DFT-HSE06 run on 3C-SiC (F-43m), C on Si's site next to C on Si's site, in its lowest form at each charge (remark: the pair may not be bound; not checked against measurements) finished: relaxation volume (charge 0) = -19.8 Å³, slope of the formation energy with tensile biaxial strain in the (001) plane (charge 0, minimum over orientations) = 371 meV/%, slope of the formation energy with tensile biaxial strain in the (001) plane (charge 0, maximum over orientations) = 400 meV/%, slope of the formation energy with tensile strain under uniaxial stress along [110] (charge 0, minimum over orientations) = 196 meV/%, slope of the formation energy with tensile strain under uniaxial stress along [110] (charge 0, maximum over orientations) = 215 meV/%